Simulation summary

We ran r²SCAN on VCoRhPt (space group Pmmm) (remark: metallic, and in good metals electrons carry most of the heat) and found that its K/μ is 1.67, its speed of longitudinal sound waves is 5.46 km s⁻¹, its transverse speed of sound is 3.15 km s⁻¹, its vm is 3.50 km s⁻¹, its Debye characteristic temperature is 439 K and its minimum lattice thermal conductivity is 1.2 W/m-K.